Calculated properties

1. low-density non-crystalline InGaZnO₄ (mass density 5.24 g/cm³), O atom (bonded to 1 Ga and 2 Zn; 3.07 Å from the defect) at an O vacancy (charge 0; the missing O was bonded to 1 Ga and 3 Zn; nearest metals Ga at 1.6 Å, Zn at 1.7 Å, Zn at 2.5 Å, Zn at 2.6 Å and Zn at 3.7 Å): HSE06 on r2SCAN geometries (remark: such values missed their lab check; a learned potential made the glass) quadrupole coupling C_Q of ¹⁷O 5.55 MHz